Computed values

With r²SCAN, we obtain for orthorhombic RaBeH₄ (Ama2, #40) a shortest Be–H distance of 1.42 Å and a shortest Ra–H distance of 2.64 Å. Calculations on rhombohedral Ba₃MgUS₆ (R3̄c, #167) with r2SCAN+rVV10 yield a 300 K effective density of valence-band states NV of 4.4e+19 cm^-3, a VB1–VB2 splitting in the spin channel of the VBM of 0.21 eV and a magnitude of the VBM offset between spin channels of 1.35 eV. With r2SCAN+rVV10, we obtain for TlPdTe (C2/m) an electron occupation of the 6s subshell per thallium atom of 1.7, an occupied Tl 6s band centre relative to EF of -5.78 eV, an electron occupation of the 6p subshell per thallium atom of 1.3, an electron occupation of the 4d subshell per palladium atom of 9.3, an occupied Pd 4d band centre relative to EF of -3.10 eV and an electron occupation of the 5s subshell per tellurium atom of 1.8. Calculations on La4InSbN (Cmcm) with r2SCAN+rVV10 yield a modulus of the nitrogen nuclear quadrupole coupling e²Qq/h of 1.87 MHz and a highest nuclear quadrupole resonance frequency of nitrogen of 1.41 MHz.